DFT results

## PtNiGe2 in P21/c, (010) slab, 5.9 Å thin film
r2SCAN results
remark: doubtful: it includes the strain energy of another functional's geometry
E_surf: 1.0 J/m²

## 1T-TiSe2
PBEsol results
mean density of states in a window of roughly ±0.2 eV centred on EF: 0.319 states/eV per atom
average Fermi velocity: 4.371 10⁵ m/s

## Ge3Si2C in Imm2
PBE results
mean density of states in a window of roughly ±0.4 eV centred on EF: 0.125 states/eV per atom

## HfZrVN3 in P3m1, (11-20) slab, 9.5 Å thin film
r2SCAN results
remark: doubtful: it includes the strain energy of another functional's geometry
E_surf: 2.5 J/m²

## Sc3In2N5 in C2/m, C substituting for N (site 1 of 3), 1 in 15
PBEsol results
calculated largest energy gap near the Fermi level: 1.202 eV
calculated HOMO-LUMO energy gap ΔEHL: 0.000 eV

## YCI in C2/m, sheet, 2 layers
PBE+D3(BJ) results
cleaving energy: 0.3 J/m²

## NiVTe4 in P21/m, (010) slab, 3.6 Å thin film
PBEsol results
mean nearest-neighbour distance: 2.469 Å
slab thickness between the outermost nuclei: 2.744 Å
shortest nearest-neighbor distance: 2.442 Å

## ordered In0.5Al0.5N in P3m1, neutral aluminum monovacancy, 36-atom simulation cell
r2SCAN results
average outward breathing displacement of the defect's nearest neighbours: 0.371 Å
maximum atomic displacement in the host lattice: 0.404 Å